Within r2SCANh, orthorhombic CaGeO3 perovskite is found to have a calculated band gap of 3.82 eV.
Cr3GeN (P-42_1m, No. 113) was studied in PBEsol, where its calculated band gap equals 0.00 eV.